Simulation summary

Crystal  System  Method  Remark  Result
surface reaction CH2C(O)O_ads → CHC(O)O_ads + H_ads on single-crystal Mo(321)  -  harmonic transition-state theory on RPBE//rev-vdW-DF2  -  decadic logarithm of the forward rate coefficient in s⁻¹ at 200 °C 7.8; decadic logarithm of the forward rate coefficient in s⁻¹ at 300 °C 8.8; decadic logarithm of the forward rate coefficient in s⁻¹ at 400 °C 9.5; 300 °C reverse rate constant per site at unit coverages, log10(k/s⁻¹) 4.0
the reaction RuOF* → RuO* + F* on Ru(0001) precovered with 7.9 O per nm²  1.02 nm² cell  harmonic transition-state theory on r2SCAN+rVV10//rev-vdW-DF2  the same calculation in rev-vdW-DF2 missed its lab check on clean surfaces' barriers; the barrier may be too high, as the path starts above the reactants' lowest state  decadic logarithm of the forward rate coefficient in s⁻¹ at 200 °C -1.3; decadic logarithm of the forward rate coefficient in s⁻¹ at 300 °C 1.3; decadic logarithm of the forward rate coefficient in s⁻¹ at 400 °C 3.0; 300 °C reverse rate constant per site at unit coverages, log10(k/s⁻¹) 10.0
dissociation of adsorbed Ir(CH2CHCH) into Ir* and CH2CHCH* on Ir(211)  -  harmonic transition-state theory on r2SCAN+rVV10//rev-vdW-DF2  the same calculation in rev-vdW-DF2 missed its lab check on barriers  decadic logarithm of the forward rate coefficient in s⁻¹ at 200 °C 4.4; decadic logarithm of the forward rate coefficient in s⁻¹ at 300 °C 5.9; decadic logarithm of the forward rate coefficient in s⁻¹ at 400 °C 6.9; 300 °C reverse rate constant per site at unit coverages, log10(k/s⁻¹) 6.5
H transfer from adsorbed NH3 to the Mo/Si-terminated tetragonal MoSi2(110) surface to give NH2* and H*  -  harmonic transition-state theory on optB88-vdW//rev-vdW-DF2  the same calculation in rev-vdW-DF2 missed its lab check on barriers  decadic logarithm of the forward rate coefficient in s⁻¹ at 200 °C -1.9; decadic logarithm of the forward rate coefficient in s⁻¹ at 300 °C 0.7; decadic logarithm of the forward rate coefficient in s⁻¹ at 400 °C 2.5; 300 °C reverse rate constant per site at unit coverages, log10(k/s⁻¹) 0.7; log10 of the reactive sticking coefficient at 300 °C -5.0